Calculated properties

1. surface-hydroxylated m-ZrO2(-111) (4.5 OH_br/nm²), Zr atom (in C5H5Zr; bonded to 5 C, and to 3 O of the surface) of the adsorbed product of the step O-H* + (O)2Zr(C5H5)(NMe2)* → (O)3Zr(C5H5)* + HNMe2 (earlier: ZrCp(NMe2)3 binds at O-H and loses NMe2 as HNMe2, then the grafted group loses NMe2 as HNMe2 to another O-H), at a coverage of 0.75/nm²: HSE06 ΔSCF on r2SCAN+rVV10 geometries (remark: its lab check passed, but had no case like this; its calibration, in a metal, may not carry over; the product may have lower forms; less sure for a transition metal in a compound) BE(Zr 3d5/2) relative to E_vac of the surface prior to adsorption (single-line experimental calibration) 185.84 eV